Ti3PtSi4 (space group Pm), point defect Zr_Ti (site 3 of 3), substitution level 1/12 by LDA -> density of states within about 0.4 eV of the Fermi energy 0.604 states/eV per atom
MoSi3C4 (space group Cm) by LDA -> density of states within about 0.4 eV of the Fermi energy 0.237 states/eV per atom
TaTe2 (space group P63/mmc), point defect P_Te, substitution level 1/16 by LDA (remark: doubtful: the cells may differ in a second way, such as a distortion that only some of them made, so their differences needn't come from the stated change) -> density of states within about 0.4 eV of the Fermi energy 0.624 states/eV per atom
PdSi (space group P213), point defect Sn_Si, substitution level 1/16 by r²SCAN -> density of states within about 0.4 eV of the Fermi energy 0.355 states/eV per atom